Computed values

Crystal & System & Theory & Remark & Result \\
\hline
HfO$_{2}$:(La,F) in the polar Pca2₁ phase, 6.25% cation-site La and 3.12% anion-site F & zero stress, single Hf$_{30}$La$_{2}$O$_{62}$F$_{2}$ SQS, homogeneous polarization switching via the tetragonal phase & r²SCAN+rVV10 & the tetragonal structure is distorted & volume per cation site (at the transition state) 34.11 Å³; calculated band gap (at the transition state) 5.09 eV \\
HfO$_{2}$:Co (Pca2₁, 6.25% cation-site substitution, 3.12% of O sites vacant for charge balance) & zero external stress, single Hf$_{30}$Co$_{2}$O$_{62}$ SQS cell, concerted ferroelectric switching by O migration across the cation layers via Pbcm & r²SCAN+rVV10 & - & volume per cation site (at the transition state) 32.49 Å³; calculated band gap (at the transition state) 1.96 eV \\
polar orthorhombic (Pca21) Hf0.5Zr0.5O2 with Mg on 3.12% of the cation sites and compensating vacancies on 1.56% of the O sites & clamped to the polar phase's (111) plane at -2% biaxial strain, in its own lowest orientation, one quasi-random Zr16Hf15MgO63 cell & r²SCAN+rVV10 & - & volume per cation site 32.80 Å³; mean in-plane stress (positive if tensile) -7.8 GPa \\
charge-compensated Al/Gd co-doped polar orthorhombic ZrO$_{2}$ (Pca2_1) with Al on 3.12% and Gd on 3.12% of cation sites and vacancies on 1.56% of O sites & zero stress, one Zr$_{30}$AlGdO$_{63}$ special quasirandom structure (SQS) & r²SCAN+rVV10 & - & volume per cation site 34.15 Å³; mean polar displacement of the anions from their fluorite sites 0.250 Å \\
NaCl-type AlN with 25% Zn and 25% Ti substitution on the cation sublattice & zero stress, one Al$_{24}$Zn$_{12}$Ti$_{12}$N$_{48}$ special quasirandom structure (SQS) & r²SCAN+rVV10 & - & volume per cation site 18.06 Å³ \\
charge-compensated Gd/Sc co-doped polar orthorhombic ZrO$_{2}$ (Pca2_1) with Gd on 6.25% and Sc on 6.25% of cation sites and vacancies on 3.12% of O sites & zero stress, one Zr$_{28}$Gd$_{2}$Sc$_{2}$O$_{62}$ special quasirandom structure (SQS) & r²SCAN+rVV10 & a more distorted form of the stress-free polar phase is lower & volume per cation site 34.29 Å³; mean polar displacement of the anions from their fluorite sites 0.242 Å \\
Pbcn-phase HfO$_{2}$ & coherent with the (001) plane of the polar phase at -1% biaxial strain, in its own most stable orientation & r²SCAN+rVV10 & - & volume per cation site 36.47 Å³; mean in-plane stress (positive if tensile) 1.2 GPa \\
tetragonal (P42/nmc) ZrO$_{2}$ doped with 6.25 at.% Ge (cation basis) & in-plane lattice fixed to the polar phase's (001) plane at 0% biaxial strain, most stable orientation of this phase, one Zr$_{30}$Ge$_{2}$O$_{64}$ special quasirandom structure & r²SCAN+rVV10 & - & volume per cation site 33.82 Å³; mean in-plane stress (positive if tensile) 1.0 GPa \\
zinc blende Al0.83Sc0.17N with Gd on 8.33% of the cation sites & stress-free, one quasi-random Al36Sc8Gd4N48 cell & r²SCAN+rVV10 & - & volume per cation site 23.16 Å³ \\
polar orthorhombic (Pca21) ZrO2 with N on 3.12% of the anion sites and compensating vacancies on 1.56% of the O sites & stress-free, Zr32O61N2 cell, uniform polarization reversal through the tetragonal structure & r²SCAN+rVV10 & - & volume per cation site (at the transition state) 33.99 Å³; calculated band gap (at the transition state) 3.77 eV \\
polar Pca2₁ ZrO$_{2}$ with cation-site fractions of 12.5% In and 12.5% Ta & stress-free, single Zr$_{24}$In$_{4}$Ta$_{4}$O$_{64}$ special quasirandom structure, lowest-barrier path found without constraints for polarization reversal in 32 formula units & r²SCAN+rVV10 & - & volume per cation site (at the transition state) 34.13 Å³; calculated band gap (at the transition state) 4.37 eV \\
Sc-doped monoclinic ZrO$_{2}$ (P21/c) with Sc on 6.25% of cation sites and charge-compensating vacancies on 1.56% of O sites & in-plane lattice fixed to the polar phase's (111) plane at +2% biaxial strain, most stable orientation of this phase, one Zr$_{30}$Sc$_{2}$O$_{63}$ special quasirandom structure & r²SCAN+rVV10 & - & volume per cation site 33.97 Å³; mean in-plane stress (positive if tensile) -1.5 GPa \\
layered hexagonal (held flat) AlN with Lu on 33.3% of the cation sites & clamped to the wurtzite phase's (0001) plane at +3% biaxial strain, one quasi-random Al32Lu16N48 cell & r²SCAN+rVV10 & - & volume per cation site 22.83 Å³; c/a ratio 1.329; mean in-plane stress (positive if tensile) -8.2 GPa \\
layered hexagonal (held flat) GaN with Gd on 16.7% of the cation sites & clamped to the wurtzite phase's (0001) plane at +3% biaxial strain, one quasi-random Ga40Gd8N48 cell & r²SCAN+rVV10 & - & volume per cation site 24.28 Å³; c/a ratio 1.441; mean in-plane stress (positive if tensile) -3.4 GPa \\
HfO$_{2}$ + 12.5 at.% La (cation basis), orthorhombic Pbca, antipolar, with 3.12% of O sites empty to balance the dopant charge & zero stress, one Hf$_{28}$La$_{4}$O$_{62}$ special quasirandom structure (SQS) & r²SCAN+rVV10 & - & volume per cation site 34.29 Å³ \\
ZrO$_{2}$:(Al,F) in the polar Pca2₁ phase, 12.5% cation-site Al and 6.25% anion-site F & zero stress, one Zr$_{28}$Al$_{4}$O$_{60}$F$_{4}$ special quasirandom structure (SQS) & r²SCAN+rVV10 & the polar phase is strongly distorted; a more distorted form of the stress-free polar phase is lower & volume per cation site 33.76 Å³; mean polar displacement of the anions from their fluorite sites 0.152 Å \\
Y-doped rocksalt AlN with 41.7% of the cation sites substituted & zero stress, one Al$_{28}$Y$_{20}$N$_{48}$ special quasirandom structure (SQS) & r²SCAN+rVV10 & - & volume per cation site 23.35 Å³ \\
layered hexagonal Al$_{0.75}$Sc$_{0.25}$N with Ge donors on 12.5% of the cation sublattice and compensating metal-site vacancies on 4.17% of it, flat layers imposed & zero stress, one Al$_{28}$Sc$_{12}$Ge$_{6}$N$_{48}$ special quasirandom structure (SQS) & r²SCAN+rVV10 & - & volume per cation site 21.51 Å³; c/a ratio 1.264 \\
charge-compensated Al/Ge co-doped polar orthorhombic Hf$_{0.5}$Zr$_{0.5}$O$_{2}$ (Pca2_1) with Al on 6.25% and Ge on 3.12% of cation sites and vacancies on 1.56% of O sites & σ = 0, one Zr$_{15}$Hf$_{14}$Al$_{2}$GeO$_{63}$ SQS supercell, coherent polarization reversal with polar/spacer layer exchange & r²SCAN+rVV10 & - & volume per cation site (at the transition state) 33.16 Å³; calculated band gap (at the transition state) 4.03 eV \\
w-Al$_{0.67}$Sc$_{0.33}$N:In with In at 12.5% of cation sites & cell relaxed to zero stress, single Al$_{26}$Sc$_{16}$In$_{6}$N$_{48}$ SQS, all units switched together via the layered hexagonal phase & r²SCAN+rVV10 & - & volume per cation site (at the transition state) 23.10 Å³; c/a ratio (at the transition state) 1.279; calculated band gap (at the transition state) 2.17 eV \\
Er-doped rocksalt GaN with 50% of the cation sites substituted & zero stress, one Ga$_{24}$Er$_{24}$N$_{48}$ special quasirandom structure (SQS) & r²SCAN+rVV10 & - & volume per cation site 24.78 Å³ \\
rock salt GaN with Sc on 45.8% of the cation sites & stress-free, one quasi-random Ga26Sc22N48 cell & r²SCAN+rVV10 & - & volume per cation site 20.60 Å³ \\
Hf$_{0.5}$Zr$_{0.5}$O$_{2}$:Gd (Pca2₁, 6.25% cation-site substitution, 1.56% of O sites vacant for charge balance) & (111) film, -1% biaxial strain, Hf$_{15}$Zr$_{15}$Gd$_{2}$O$_{63}$ SQS cell, homogeneous polarization switching via the tetragonal phase & r²SCAN+rVV10 & the tetragonal structure is distorted; 4f levels left out & volume per cation site (at the transition state) 33.81 Å³; calculated band gap (at the transition state) 4.16 eV \\
cubic zinc-blende Ga$_{0.75}$Sc$_{0.25}$N with 2.08% of the cations substituted by Y & zero stress, one Ga$_{35}$Sc$_{12}$YN$_{48}$ special quasirandom structure (SQS) & r²SCAN+rVV10 & - & volume per cation site 24.32 Å³ \\
antipolar Pbca polymorph of HfO$_{2}$ co-substituted with yttrium (3.12% of metal sites) and gadolinium (3.12% of metal sites) and compensated by oxygen vacancies (1.56% of oxygen sites) & zero stress, one Hf$_{30}$YGdO$_{63}$ special quasirandom structure (SQS) & r²SCAN+rVV10 & - & volume per cation site 33.29 Å³ \\
polar Pca2₁ HfO$_{2}$ with cation-site fractions of 12.5% La and 6.25% Mo & zero external stress, single Hf$_{26}$La$_{4}$Mo$_{2}$O$_{64}$ SQS cell, concerted ferroelectric switching by O migration across the cation layers via Pbcm & r²SCAN+rVV10 & - & volume per cation site (at the transition state) 34.02 Å³; calculated band gap (at the transition state) 1.59 eV \\
Hf$_{0.5}$Zr$_{0.5}$O$_{2}$ (Pca2₁) doped with Ce at 6.25% of the cation sublattice & (001)-oriented film at -1% epitaxial strain, biaxial, one Hf$_{15}$Zr$_{15}$Ce$_{2}$O$_{64}$ special quasirandom structure, uniform switching through the Pbcm phase, oxygen ions passing through the cation planes & r²SCAN+rVV10 & - & volume per cation site (at the transition state) 33.00 Å³; calculated band gap (at the transition state) 2.34 eV \\
Hf$_{0.5}$Zr$_{0.5}$O$_{2}$:Sc (Pca2₁, 6.25% cation-site substitution, 1.56% of O sites vacant for charge balance) & (001) film under 0% biaxial strain, one quasirandom Hf$_{15}$Zr$_{15}$Sc$_{2}$O$_{63}$ supercell, lowest of the unconstrained polarization-reversal paths found, 32 f.u. reversed & r²SCAN+rVV10 & - & volume per cation site (at the transition state) 33.58 Å³; calculated band gap (at the transition state) 4.11 eV \\
charge-compensated Ga-doped tetragonal ZrO$_{2}$ (P42/nmc) with Ga on 6.25% of cation sites and vacancies on 1.56% of O sites & in-plane lattice fixed to the polar phase's (001) plane at -2% biaxial strain, most stable orientation of this phase, one Zr$_{30}$Ga$_{2}$O$_{63}$ special quasirandom structure & r²SCAN+rVV10 & - & volume per cation site 32.62 Å³; mean in-plane stress (positive if tensile) -7.1 GPa \\
HfO$_{2}$:Al (Pca2₁, 6.25% cation-site substitution, 1.56% of O sites vacant for charge balance) & (001) film under -1% biaxial strain, one quasirandom Hf$_{30}$Al$_{2}$O$_{63}$ supercell, lowest of the unconstrained polarization-reversal paths found, 32 f.u. reversed & r²SCAN+rVV10 & - & volume per cation site (at the transition state) 32.41 Å³; calculated band gap (at the transition state) 4.32 eV \\
HfO$_{2}$:Dy (Pca2₁, 12.5% cation-site substitution, 3.12% of O sites vacant for charge balance) & σ = 0, one Hf$_{28}$Dy$_{4}$O$_{62}$ SQS supercell, coherent polarization reversal with polar/spacer layer exchange & r²SCAN+rVV10 & 4f levels left out & volume per cation site (at the transition state) 33.96 Å³; calculated band gap (at the transition state) 4.36 eV \\
ZrO$_{2}$ in space group Pca2₁ (No. 29) & film orientation (111), biaxial strain +1%, switching mode uniform, path with polar and spacer layers exchanged & r²SCAN+rVV10 & - & volume per cation site (at the transition state) 34.21 Å³; calculated band gap (at the transition state) 4.66 eV \\